{"formula": "a-InGaZnO4 (cooling rate 270 K/ps)", "case": "O atom (bonded to 1 In, 1 Ga and 1 Zn; 3.05 Å from the defect) at interstitial H (charge -1; as H on metal; nearest metals In at 1.8 Å, In at 1.9 Å, In at 2.6 Å, Zn at 3.2 Å and In at 3.6 Å)", "xc": "LAK on r2SCAN geometries", "remark": "such values missed their lab check; a learned potential made the glass; usually not the lowest form at this charge", "quadrupole coupling C_Q of ¹⁷O [MHz]": 4.29}